Calculated properties

A (001)-oriented surface of Co₄Al₂CAs [P4mm, No. 99] (slab: large) was studied in the study of adsorption in BEEF-vdW (on RPBE's structures), where its σ(E_ads) of COOH from the BEEF-vdW ensemble equals 0.26 eV, its σ(E_ads) of HCOO from the BEEF-vdW ensemble equals 0.27 eV and its spread of the binding energy difference between adsorbed COOH and HCOO across the BEEF-vdW ensemble equals 0.23 eV.
Within the study of adsorption in BEEF-vdW (on RPBE's structures), a (111)-oriented surface of Au₂As₃ [C2/m, No. 12] (slab: large) is found to have a σ(E_ads) of COOH from the BEEF-vdW ensemble of 0.24 eV, a σ(E_ads) of HCOO from the BEEF-vdW ensemble of 0.26 eV and a spread of the binding energy difference between adsorbed COOH and HCOO across the BEEF-vdW ensemble of 0.08 eV.
A (301)-oriented surface of NiAu₈ [I4/mmm, No. 139] (slab: large) was studied in the study of adsorption in BEEF-vdW (on RPBE's structures), where its σ(E_ads) of COOH from the BEEF-vdW ensemble equals 0.20 eV, its σ(E_ads) of HCOO from the BEEF-vdW ensemble equals 0.22 eV and its spread of the binding energy difference between adsorbed COOH and HCOO across the BEEF-vdW ensemble equals 0.10 eV.
Within the study of adsorption in BEEF-vdW (on RPBE's structures), a (010)-oriented surface of Ni₅Ga₂P [Cmmm, No. 65] (slab: large) is found to have a σ(E_ads) of COOH from the BEEF-vdW ensemble of 0.18 eV, a σ(E_ads) of HCOO from the BEEF-vdW ensemble of 0.20 eV and a spread of the binding energy difference between adsorbed COOH and HCOO across the BEEF-vdW ensemble of 0.10 eV.